Crystal; System; Functional; Remark; Result
reaction CoCl2(OH2)(g) + e⁻ → CoCl2⁻(g) + H2O(g); -; r2SCAN-D4//ωB97X-D3(BJ); not checked against measurements; minimum energy thermochemically required for the reaction at 0 K -1.85 eV
amorphous InZnO_x (In/Zn = 1/1); "In atom (with a share of the trapped electrons; neighbours O at 2.16, 2.21 and 2.26 Å; nearest metal Zn at 2.74 Å; 2.02 Å from the defect) at an O vacancy (charge 0; the missing O was bonded to 3 In and 1 Zn; nearest metals Zn at 1.8 Å, In at 2.0 Å, In at 2.5 Å, In at 2.7 Å and Zn at 2.8 Å)"; HSE06 on r2SCAN geometries; "such values missed their lab check, which had only other elements; a learned potential made the glass"; "¹¹⁵In C_Q -345 MHz; asymmetry parameter of the nuclear quadrupole interaction 0.22"
clean copper (111) surface; ordered monolayer of the alkyne C10H18 (R-C≡CH → RCC* + ½ H2, R = octyl), 4.55 molecules per nm², 1 per cell; optB88-vdW on rev-vdW-DF2 geometries; not checked against measurements; monolayer formation energy per molecule from the uncoated substrate and the vapor (negative values favorable) -1.51 eV
wurtzite AlN co-doped with Zn (8.33% of cation sites) and Hf (8.33% of cation sites); stress-free, one quasi-random Al40Zn4Hf4N48 cell, single domain; HSE06 hybrid DFT; the same calculation in r2SCAN+rVV10 missed its lab check; "piezoelectric tensor component d33 7.8 pm/V; piezoelectric tensor component d31 -3.1 pm/V; piezoelectric tensor component d15 -2.9 pm/V; d33,f with in-plane substrate clamping, along c 5.53 pm/V"
solid Hf(C13H14)(OMe)(Me) (C13H14 has SMILES CC(C)(c1ccc[cH-]1)c1ccc[cH-]1); molecular crystal, space group P21/c, 4 formula units per primitive cell, hypothetical packing copied from the Zr analogue; r2SCAN-D4//rev-vdW-DF2; "the same calculation in rev-vdW-DF2 missed its lab check on differences between like compounds; melting and decomposition are ignored; this method overstates metal-organics' vapor pressures, on average over tenfold"; "log10 vapour pressure (Pa) at 25 °C 0.4; log10 vapour pressure (Pa) at 75 °C 2.7; log10 vapour pressure (Pa) at 125 °C 4.4; log10 vapour pressure (Pa) at 175 °C 5.8; temperature giving 1 Torr saturation vapor pressure over the solid 334 K"
polar Pca2_1 HfO2(111) slab between the N faces of two MoN(0001) electrodes shorted together; 6 cation planes thick, NiAs-type MoN strained to fit the film, abrupt single-domain model, polarization counted from cubic fluorite; PBEsol on r2SCAN+rVV10 geometries; "the same calculation in HSE06 missed its lab check; the electrode is strained by up to 5.9%; an electrode reconstructed"; "Schottky barrier for electrons ΦBn (P away from the contact) 2.95 eV; Schottky barrier for electrons ΦBn (P toward the contact) 2.76 eV; p-type SBH (polarization away from the interface) 1.38 eV; hole Schottky barrier height with polarization pointing toward the interface 1.57 eV"
the gas-phase dissociative electron attachment e⁻ + RhMe(CO)2 → Rh(CO)2 + CH3⁻; -; ωB97M-V//ωB97X-D3(BJ); not checked against measurements; minimum energy thermochemically required for the reaction at 0 K 2.23 eV
(001)-oriented monoclinic HfO2 between (001)-oriented Ti3AlC electrodes; "C vacancy (2.0 Å into the electrode from the electrode's outer plane; nearest its centre are Ti at 1.9 Å, Ti at 1.9 Å and Ti at 2.0 Å) in a stack"; PBEsol on r2SCAN geometries; "atoms' shifts narrowly missed their lab check; one small model of the interface; the stack's own moments are left out"; "defect-induced initial-state Ti 2p binding-energy shift for one atom 1.9 Å from the defect center (lower-valued of 2 site types at that distance) 0.06 eV; defect-induced chemical shift of the titanium 2p binding energy (initial state, one atom, higher-valued of 2 environments at 1.9 Å from the defect centre) 0.12 eV; defect-induced Ti 2p core-level binding energy shift (initial-state approximation, mean of 2 atoms at 2.0 Å from the defect centre) 0.03 eV; defect-induced initial-state ΔEB(Ti 2p) for one atom at a distance of 2.1 Å from the defect center -0.14 eV; defect-induced initial-state ΔEB(Ti 2p) for one atom at a distance of 2.3 Å from the defect center 0.04 eV; defect-induced initial-state Al 2p binding-energy shift averaged over 2 atoms 3.4 Å from the defect center (lower-valued of 2 site types at that distance) -0.04 eV"